Compound; Space group; Case; Theory; Remark; Result
bare TiN(100); -; "surface Ti atom (bonded to 5 N, and to C of the adsorbate; 0.1 Å below the adsorbate-free surface's top heavy atom; one of 2 alike) beside the adsorbed product of the step RuCp2 → Ru(C5H5)* + C5H5*, coverage 0.86 per nm²"; PBEsol ΔSCF on r²SCAN+rVV10 geometries; "its lab check passed, but had no case like this; its calibration, in a metal, may not carry over; the product may have lower forms"; Ti 2p3/2 core-electron binding energy (CEBE) from E_F on a scale anchored to one measured line 454.90 eV
amorphous multicomponent oxide with In, Ga and Zn cations in a mole ratio of 1:1:2; -; "O atom (bonded to 2 In and 2 Zn; 3.79 Å from the defect) at interstitial H (charge -1; as a hydroxyl; nearest metals Zn at 2.4 Å, Zn at 2.5 Å, In at 2.7 Å, Zn at 2.8 Å and Zn at 3.3 Å)"; LAK on r²SCAN geometries; "such values missed their lab check; a learned potential made the glass; metals trap two of the electrons, and in HSE06 such forms are almost never as stable as charge +1; includes a lasting rearrangement of the glass"; ¹⁷O quadrupole coupling C_Q (eQV_zz/h) 1.95 MHz
transition state of the gas-phase reaction Ru(chd)(CO)2 + SiH3NHSiH3 → RuH(N(SiH3)2)(chd)(CO)2; -; "singlet path; second reactant: a molecular model of an imide bridge; surface modeled: silicon nitride; chd: 1,3-cyclohexadiene"; ωB97X-D3(BJ); -; "absolute value of the imaginary frequency 1071 cm⁻¹; overall charge on the first reactant's atoms by Hirshfeld (stockholder) partitioning 0.32 e"
one nitrogen atom per cell adsorbed on Si-terminated fluorite NiSi2(111); -; cleavage plane chosen to leave the surface layer 0.78 Å above the adjacent (Ni) layer, 151 Å² in-plane cell; r²SCAN; -; "mean Ni-N bond length at the interface with the substrate, added-atom bonds only 2.07 Å; mean Si-N bond length at the interface with the substrate, added-atom bonds only 1.76 Å"
Al2Lu; Fd-3m, #227; C interstitial; LAK + defect scattering theory; not checked against measurements; dilute-limit defect resistivity per at.% 22.2 μΩ cm per at.%
reaction HMe-amd* → Me-amd* + H* on Al/Rh-terminated RhAl(110); -; HMe-amd: N,N'-dimethylacetamidine, Me-amd: N,N'-dimethylacetamidinate; harmonic transition-state theory on rev-vdW-DF2; this method missed its lab check on barriers; "log10 of the forward rate coefficient in s⁻¹ at 200 °C 11.5; log10 of the forward rate coefficient in s⁻¹ at 300 °C 12.0; log10 of the forward rate coefficient in s⁻¹ at 400 °C 12.4; log10 of the reverse rate constant in s⁻¹ at 300 °C, per site at unit coverages 4.8; reactive sticking coefficient at 300 °C (log10) 0.0"
bixbyite In2O3; Ia-3; Te on O's site, charge 0, atom: In with 5 O at 2.05 to 2.57 Å and 1 Te at 2.52 Å, 2.5 Å from the defect; PBEsol ΔSCF on r²SCAN geometries; "such values missed their lab check, which had only other elements; less sure, as charge may have moved towards the hole"; "indium 3d core-electron binding energy minus its value at the same site in the defect-free lattice 0.19 eV; In 3d core-level binding energy shift relative to the average over In sites in the perfect crystal 0.20 eV"
AlHMe2 adsorbed on bare α-Al2O3(0001); -; coverage 0.73 per nm², reacted: split into AlCH3 (on O), H (on Al) and CH3 (on Al), 1 Al-H and 1 Al-C bonds opened; r²SCAN+rVV10; -; nonlocal vdW term of the adsorption energy -0.32 eV
amorphous In-Ga-O with In:Ga = 1:1; -; "O atom (bonded to 1 In and 2 Ga; 3.71 Å from the defect) at an O vacancy holding two H (charge +2; as one H on metal and a hydroxyl; the missing O was bonded to 1 In and 2 Ga; nearest metals In at 2.0 Å, Ga at 2.2 Å, Ga at 2.2 Å, Ga at 3.2 Å and In at 3.3 Å)"; r²SCAN; "such values missed their lab check; a learned potential made the glass; the structure isn't a minimum in HSE06"; "¹⁷O quadrupole coupling C_Q (eQV_zz/h) 4.01 MHz; electric field gradient asymmetry parameter 0.47"
monoclinic HfO2; P21/c; La on Hf's site next to a vacancy of O, on the O site with 3 Hf neighbours at a mean 2.08 Å, net spin 1 μB at charge 0 and 0 μB at charge -1; HSE; "the host also self-traps holes; such energies were too low in their lab check"; "classical (Franck-Condon) emission energy for radiative hole capture at charge -1 3.64 eV; vertical photoionisation energy for hole release from charge state 0 5.51 eV"
amorphous SiO2 between Ru(0001) electrodes with 1.1 more O per nm²; -; "O atom (bonded to 2 Si at 1.60 to 1.62 Å with an angle of 157°; 3.8 Å into the amorphous SiO2 from the electrode's outer plane) in a stack"; r²SCAN; one small model of the interface; "net atomic charge of O from Bader analysis of the ground state -1.68 e; number of electrons gained by the core-ionized atom in bands within ~1 eV of E_F 0.00"
aqueous conversion of [ZrF4(H2O)4] (dodecahedral, singlet) to [ZrF4(H2O)3] (capped octahedral, singlet); -; stoichiometry completed with H₂O(l); r²SCAN-D4/SMD//B3LYP-D4 with no outer waters; not checked against measurements; ΔG° at 25 °C -0.5 kJ/mol